DFT results

When the reaction CH3* + H* → CH4(g) (recombinative desorption) at the two atoms of one dimer (Si-CH3 and Ge-H) on otherwise clean Si(001)-2×1 (2.36 nm² cell) is calculated with r2SCAN+rVV10 (remark: other bonds change too; the surface rearranged as it relaxed), the zero-point correction to the activation barrier is -0.08 eV and the ZPE contribution to the reaction energy, taken to the separated products is 0.00 eV.

When CaCdSn (space group P-62m) (cell and coordinates from the r²SCAN meta-GGA) is calculated with HSE06 + Boltzmann transport with a constant mean free path (remark: not checked against measurements; its Fermi surface is small, so slight doping could change this greatly), the three-axis-averaged transverse orbital Δρ/ρ(0) at Bℓ = 100 T nm (ℓ the mean free path) is 5.0 %, the three-axis-averaged transverse orbital Δρ/ρ(0) at Bℓ = 1000 T nm (ℓ the mean free path) is 180 %, the orbital magnetoresistance with field parallel to current (average of three axes, B times mean free path = 100 T nm) is 1.2 % and the orbital magnetoresistance with field parallel to current (average of three axes, B times mean free path = 1000 T nm) is 18 %.

We ran detailed balance with unit sticking on RPBE//rev-vdW-DF2 on AlF2I adsorbed on Al/Co-terminated CoAl(110) (remark: the same calculation in rev-vdW-DF2 missed its lab check on binding energies; a pose with a barely broken bond is lower; some starts fell apart, so it may be short-lived) and found that its log₁₀ of the desorption rate coefficient in s⁻¹ at 200 °C is 6.4, its log₁₀ of the desorption rate coefficient in s⁻¹ at 300 °C is 8.4 and its log₁₀ of the desorption rate coefficient in s⁻¹ at 400 °C is 9.7.

When the reaction Ru(chd)(CO)3 → Ru(chd)(CO)2* + CO* (Ru(chd)(CO)3 = tricarbonyl(1,3-cyclohexadiene)ruthenium) at a full inhibitor layer of aniline (bound by aniline → C6H6N* + ½ H2; 1.9 per nm²), less one molecule per cell, on clean Ru(0001) (A = 1.57 nm², P = 10 Pa) is calculated with transition-state theory on rev-vdW-DF2//r2SCAN+rVV10 (remark: not checked against measurements; with estimated vibrations), the Arrhenius activation energy at 250 °C, relative to the adsorbed state is 0.12 eV, the log10[k(250 °C)/s⁻¹] for the adsorbed precursor state reacting is 12.0, the lg(k_rev/s⁻¹), T = 250 °C is 6.9 and the log10 of the reaction probability at 250 °C is 0.0.

We ran ωB97X-D3(BJ) on the pre-reactive complex of the abstraction TiBr4 + SiH3 → TiBr3 + SiH3Br in the gas phase (multiplicity = 2) and found that its Ti-Br internuclear distance for the bond broken in going from reactants to products is 2.30 angstrom, its Mayer bond order of the Ti–Br bond broken in the reaction is 1.21, its Si-Br internuclear distance for the bond formed in going from reactants to products is 3.61 angstrom and its MBO(Si–Br) for the bond formed during the reaction is 0.03.

When an O atom (bonded to 3 Ga; 3.53 Å from the defect) at an O vacancy (charge +2; the missing O was bonded to 3 Ga; nearest metals Ga at 2.1 Å, Ga at 2.4 Å, Ga at 3.0 Å, Ga at 3.2 Å and Ga at 3.5 Å) in Ga2O3 (amorphous) is calculated with HSE06 on r2SCAN geometries (remark: such values missed their lab check; a learned potential made the glass; the structure isn't a minimum in HSE06; includes a lasting rearrangement of the glass), the electric quadrupole coupling constant C_Q of the O-17 nucleus is 6.97 MHz.

We ran transition-state theory on HSE06-D3(BJ) on r2SCAN+rVV10 geometries on one Br atom on free-standing monolayer h-BN with a four-atom hole (one N and its three neighbours) whose 6 rim atoms are replaced by O (remark: not checked against measurements; the atom probably desorbs more easily than it passes; rough, by a factor of ten or more; no tunnelling) and found that its log₁₀ of the rate in s⁻¹ of crossing the membrane's permeation barrier from the landing site (T = 25 °C) is -19.1 and its log₁₀ of the rate in s⁻¹ of crossing the membrane's permeation barrier from the landing site (T = 400 °C) is -2.2.

We ran r²SCAN on an O atom (bonded to 1 Ga and 2 Zn; 2.85 Å from the defect) at an O vacancy (charge +2; the missing O was bonded to 3 In; nearest metals In at 2.2 Å, In at 2.3 Å, In at 2.4 Å, Zn at 2.8 Å and Ga at 3.4 Å) in melt-quenched amorphous InGaZnO4 (quench rate 3 K/ps) (remark: not checked against measurements; a learned potential made the glass; includes a lasting rearrangement of the glass; without the cell's charged background, about 0.2 eV higher per unit of positive charge; with the core hole its sign may differ) and found that its initial-state O 1s binding energy relative to the average for oxygen in the defect-free film is 0.06 eV and its initial-state ΔBE(O 1s) vs. the same atom without the defect is 0.35 eV.

When a Si dangling bond (backed by three Si, a centre of the Pb family) with added S near the interface of Si4O5N2 on Si(001) (0.9 Å into the Si from interface 1) is calculated with HISS (remark: one site in one model; one charge is only metastable; a lower structure may be missing; the passivant also bonds to other atoms; a nearby site is lower; a lower state of another sort isn't counted; includes a wider rearrangement of the stack; the same calculation in HSE06 missed its lab check), the thermodynamic transition level ε(+1/0) relative to the Si valence band maximum is 2.00 eV.

When an O atom (neighbours Ga at 1.84 Å (which has 5 O), In at 2.08 Å (6 O), In at 2.14 Å (6 O)) in amorphous mixed oxide of indium, gallium and zinc in the atomic proportions 3:1:1 (defect-free, melt-quenched sample 1, broadened by 1 eV, energy scale aligned to the experimental peak of ZnO) is calculated with LAK with a full core hole on r2SCAN geometries (remark: such values missed their lab check; a learned potential made the glass), the oxygen K-edge XAS onset (0.25 Mb cross-section threshold) is 531.98 eV, the intensity-weighted mean energy of the O K-edge absorption (528–548 eV) is 538.41 eV, the O K-edge NEXAFS peak position (1st of 2) is 534.6 eV and the energy position of oxygen K-edge XANES peak 2 of 2 is 537.5 eV.

We ran transition-state theory on rev-vdW-DF2//r2SCAN+rVV10 on the reaction EtSH → SEt* + H* (by S-H scission, with the H going to the surface's N; EtSH = ethanethiol) on bare TiN(100) (1.16 nm² cell, gas at 10 Pa) (remark: this method missed its lab check on sticking probabilities; the product can fall back, so it assumes a further step that takes 1 s; with estimated vibrations) and found that its log10(r_net / s⁻¹) per site at 150 °C, competing reactions neglected is -4.9, its log10(r_net / s⁻¹) per site at 250 °C, competing reactions neglected is -6.4, its log10(r_net / s⁻¹) per site at 350 °C, competing reactions neglected is -7.4 and its log10(r_net / s⁻¹) per site at 450 °C, competing reactions neglected is -8.1.

When gaseous Cu(OAc) (name: (acetato)copper) is calculated with ωB97M-V//ωB97X-D3(BJ) (remark: not checked against measurements), the vertical first electron affinity is 0.74 eV, the adiabatic electron affinity (anion optimises to a rearranged structure) is 1.02 eV and the vertical electron detachment energy of the rearranged anion is 1.86 eV.